Formula  System  Theory  Remark  Quadrupole coupling C_Q of ¹⁷O [MHz]
a-InGaZnO₄ (cooling rate 3 K/ps)  O atom (bonded to 2 In and 1 Ga; 2.72 Å from the defect) at an O vacancy (charge 0; the missing O was bonded to 1 Ga and 2 Zn; nearest metals Ga at 1.4 Å, Zn at 1.8 Å, Zn at 1.9 Å, Ga at 2.9 Å and Ga at 3.0 Å)  LAK on r²SCAN geometries  such values missed their lab check; a learned potential made the glass  3.96